DFT results

Crystal  Space group  Case  Method  Remark  Result
Au₄CuGa  #65  (010) face, 10.9 Å film  vdW-DF-C09  -  workfunction 4.93 eV
CuSeO4  C2/c  Nb substituting for Se, 1 in 6  N12  -  total spin magnetic moment of the cell 5 Bohr magnetons; highest spin moment of any atom 0.564 Bohr magnetons
Y₃Ni₂CuAl₃  #189  (10-10) face, 12.1 Å film  HSE06  doubtful: it includes the strain energy of another functional's geometry  surface energy per unit area 1.58 J/m2
HfZn₈  #139  -  r²SCAN  -  density of electronic states g(E) within roughly 0.4 eV on either side of the Fermi level 0.336 states/eV per atom
CdZnSe₂  #160  (11-20) face, 10.3 Å film  r²SCAN  -  ⟨dNN⟩ 2.495 angstrom; geometric slab thickness excluding atomic radii 9.137 angstrom; shortest interatomic distance d_min 2.379 angstrom
Mg₂RuPt₉  #123  -  PBEsol  -  density of electronic states g(E) within roughly 0.4 eV on either side of the Fermi level 0.960 states/eV per atom
ScGeBiTe₄  #160  freestanding sheet, 1 layer  LDA  -  computed electronic band gap 0.87 eV
SrScCuTe₃  #11  (010) face, 8.4 Å film  optB88-vdW  -  valence band maximum below the vacuum level 4.79 eV
NbWSSe₃  #31  -  LDA  -  density of electronic states g(E) within roughly 0.4 eV on either side of the Fermi level 0.453 states/eV per atom
Ru8SiGe3  Pm  -  PET-OMat-S (machine-learned potential)  -  heat of formation -0.15 eV atom⁻¹
Nb₅Cr₄Fe  #123  (110) face, 4.3 Å film  HSE03  -  computed electronic band gap 0.00 eV
Ga₄P₃Sb  #121  neutral Sb vacancy defect, 32-atom cell  HSE06  doubtful: a hybrid seldom loses a moment, so this one has probably kept a false state from its start  computed max. energy gap near EF 0.583 eV; computed gap between the highest occupied and lowest unoccupied levels 0.000 eV; total spin magnetic moment of the cell 0.000 Bohr magnetons; highest spin moment of any atom 0.000 Bohr magnetons